Calculated properties

Q: What does LDA give for a neutral oxygen-site vacancy (V_O) (site 2 of 4) in ordered Hf0.75Zr0.25O2 (P-4m2) (48-atom cell)?
A: The average outward breathing displacement of the defect's nearest neighbours is -0.047 Å and the maximum host-atom displacement is 0.085 Å.

Task: estimate the r²SCAN result for Pb4SnTe5 (R-3m).
Answer: lattice constant a 4.598 Å, c 56.36 Å, mass density 7.656 g/cm3, mean nearest-neighbour (NN) spacing 3.244 Å and shortest interatomic distance 3.202 Å

Task: estimate the PET-MAD-S 1.6 (machine-learned potential) result for HfTa4C5 (C2/m).
Answer: incompressibility 249 GPa

Q: What does RPBE give for phosphorus-site silicon (Si_P) (site 2 of 4) in ordered In0.6Ga0.4P0.8As0.2 (Cm) (1 in 12) (remark: doubtful: it includes the strain energy of another functional's geometry)?
A: The ΔE_sub is 1.44 eV.

Task: estimate the r²SCAN result for Hf substituting for Nb in Ti5NbN6 (P-3m1) (1 in 4) (remark: doubtful: two programs disagree under PBEsol).
Answer: ΔE_sub -1.50 eV

Q: What does r²SCAN give for a neutral aluminum-site vacancy (V_Al) (next to 8 Al and 4 Cu) in CuAl4 (Immm) (35-atom cell)?
A: The average DOS within approximately ±0.4 eV of the Fermi level is 0.367 states/eV per atom.

Q: What does GGA-PBEsol give for a neutral tin-site vacancy (V_Sn) (next to 3 Ge and 1 Si) in ordered Sn0.2Si0.1Ge0.7 (Cm) (30-atom cell)?
A: The average DOS within approximately ±0.4 eV of the Fermi level is 0.242 states/eV per atom.

Task: estimate the GGA-PBE result for TiTaNbMo3 (010) (Cmm2) (9.1 Å film).
Answer: average DOS within approximately ±0.2 eV of the Fermi level 1.006 states/eV per atom